Calculated properties

PET-MAD-S 1.6+D3(BJ) (machine-learned potential) run on K2Mg3SiP4 (space group C2), Sb substituting for Mg (site 1 of 3), 1 in 9 finished: substitution energy E_sub = 3.15 eV
r2SCAN-L run on ScPd5As (space group P4/mmm), Si substituting for As, 1 in 4 (remark: doubtful: it includes the strain energy of another functional's geometry) finished: substitution energy E_sub = -0.69 eV